{"formula": "uncovered (111) face of palladium", "case": "surface Pd atom (bonded to H and 9 Pd, and to As of the adsorbate; 0.1 Å above the adsorbate-free surface's top heavy atom) beside reacted AsH3 (split into As (on Pd) and 3 × H (on Pd)), areal coverage of 0.95 per square nanometer", "xc": "RPBE ΔSCF on r²SCAN+rVV10 geometries", "remark": "its lab check passed, but had no case like this; other products may be lower", "core-level Pd 3d5/2 binding energy (from the Fermi level, calibrated to one measured line) [eV]": 335.86, "core-level Pd 3d5/2 binding-energy shift (relative to the substrate's own line) [eV]": 0.77}
{"formula": "a-GeSe2", "case": "reaction Ge-Se + H2S → Ge-SH + H-Se of one molecule with one Ge-Se bond, at a typical Ge–Se–Ge linkage of 80°, breaking bond 2.39 Å, target Ge bonded to 4 Se, leaving Se to 2 Ge", "xc": "rev-vdW-DF2 on r²SCAN+rVV10 geometries", "remark": "barely checked against measurements; a learned potential made the glass; probably about 0.2 eV too low, to judge by coupled cluster on molecules", "transition-state energy (relative to the free gas and the empty glass) [eV]": 1.01, "activation barrier (from the molecule's lowest state beside the bond) [eV]": 0.71}
{"formula": "Nb-doped HfS2 (P3̅m1), 11.1% Nb_Hf, 1.7×10²¹ cm⁻³", "case": "neutral dopants periodically arranged in the layered bulk, cell fixed to the undoped r2SCAN+rVV10 one, spin-orbit interaction omitted", "xc": "TASK on r²SCAN+rVV10 geometries", "remark": "not checked against measurements; its carriers are neither clearly free nor bound", "theoretical mean energy of the lowest majority-spin impurity band in the gap (above the valence band edge) [eV]": 1.23, "theoretical bottom of the lowest majority-spin impurity band in the gap (above the valence band edge) [eV]": 1.04, "theoretical top of the lowest majority-spin impurity band in the gap (above the valence band edge) [eV]": 1.46, "filling of the lowest majority-spin impurity band in the gap [%]": 50, "share on Nb of the lowest majority-spin impurity band in the gap [%]": 63, "share on Nb's neighbors of the lowest majority-spin impurity band in the gap [%]": 18}
{"formula": "Pt3Ti(1 1 1) slab", "sg": "Pm-3m", "case": "L1₂, relaxed 1×1 slab of 15.8 Å, cleaved across planes 2.26 Å apart, symmetric mixed Pt-Ti terminations, Pt 2.30 Å deep relative to the topmost atom", "xc": "DFT (r2SCAN)", "outward displacement from the bulk site [Å]": -0.02, "lateral displacement from the bulk site [Å]": 0.01, "Bader charge [e]": -0.55, "shortest Pt-Ti distance [Å]": 2.689}
{"formula": "Cl2 adsorbed on monolayer WS2 (freestanding)", "case": "intact molecule, surface coverage 0.72 nm^-2", "xc": "r²SCAN+rVV10", "remark": "not checked against measurements", "adsorption energy (negative if bound) [eV]": -0.25}
{"formula": "alpha-Al2O3", "case": "Mg_Al-Hf_Al pair, lowest-energy structure taken separately for each charge", "xc": "hybrid DFT (HSE06)", "remark": "not checked against measurements", "change in formation energy at a hydrostatic volume change of -1.5% (charge 0) [meV]": 346, "change in formation energy at a hydrostatic volume change of +1.5% (charge 0) [meV]": -338, "change in formation energy at -2% biaxial strain in the (001) plane (charge 0) [meV]": 770, "change in formation energy at +2% biaxial strain in the (001) plane (charge 0) [meV]": -744, "change in formation energy at -1% strain under uniaxial stress along [100] in the most favourable orientation (charge 0) [meV]": 124, "change in formation energy at +1% strain under uniaxial stress along [100] in the most favourable orientation (charge 0) [meV]": -142}
{"formula": "amorphous In-Ga-Zn oxide (In:Ga:Zn = 2:3:1)", "case": "O atom (bonded to 1 In and 2 Ga at 1.85 to 2.13 Å), defect-free, quenched sample 8", "xc": "LAK on r²SCAN geometries", "remark": "such values missed their lab check; a learned potential made the glass", "quadrupole coupling C_Q of ¹⁷O [MHz]": 4.87}
{"formula": "zb-BeO:Mg with Mg on 25% of cation sites", "case": "fully relaxed, single Be36Mg12O48 SQS", "xc": "r²SCAN+rVV10", "mean Bader charge of Be [e]": 1.76, "mean Bader charge of Mg [e]": 1.72, "mean Bader charge of O [e]": -1.75}
{"formula": "anatase TiO2 (I41/amd) with Cl on 0.781% of the O sites (4.6×10²⁰ cm⁻³)", "case": "periodic array of neutral dopants, at the undoped r2SCAN lattice, site symmetry m, no spin-orbit coupling", "xc": "DFT (r2SCAN)", "remark": "not checked against measurements; another form is close in energy, and other methods may prefer it", "Fermi level above the conduction band edge (undoped host with as many electrons in jellium) [eV]": 0.212}
{"formula": "aqueous-phase scission of the silicon–oxygen bond in Si(OSiH3)F2-OSiH3 (a molecular model for SiO2) by the F⁻ ion", "case": "extra explicit waters: 4, etchant: 1 M, mechanism: associative", "xc": "ωB97M-V/SMD//B3LYP-D4", "remark": "this method missed its lab check", "Gibbs energy of the reactant complex relative to the separated reactants (25 °C) [kJ/mol]": 13.3, "Gibbs energy of the first transition state relative to the separated reactants (Si-F forms, 25 °C) [kJ/mol]": 13.4, "Gibbs energy of the first intermediate relative to the separated reactants (adduct, 25 °C) [kJ/mol]": -12.5, "Gibbs energy of the second transition state relative to the separated reactants (Si-O forms, 25 °C) [kJ/mol]": 8.4, "Gibbs energy of the second intermediate relative to the separated reactants (adduct, 25 °C) [kJ/mol]": -1.5, "Gibbs energy of the third transition state relative to the separated reactants (3 H transfers, 25 °C) [kJ/mol]": 37.3}
{"formula": "a-GaZnO (Ga:Zn = 1:1)", "case": "O atom (bonded to 2 Ga and 1 Zn at 1.83 to 2.01 Å), quenched structure 8, no defects", "xc": "r²SCAN with semicore states", "remark": "such values missed their lab check; a learned potential made the glass", "quadrupole coupling C_Q of ¹⁷O [MHz]": 5.15}
{"formula": "zinc-blende AlP", "sg": "F-43m", "case": "Bi on P's site", "xc": "hybrid DFT (HSE06)", "zero phonon line (electron capture at charge +1) [eV]": 2.06, "relaxation energy (electron capture at charge +1) [eV]": 0.34, "mean phonon energy (electron capture at charge +1) [meV]": 43, "lower bound on the Huang Rhys factor (electron capture at charge +1)": 8.0, "classical barrier to nonradiative capture (electron capture at charge +1) [eV]": 2.16, "emission peak if radiative (electron capture at charge +1) [eV]": 1.72}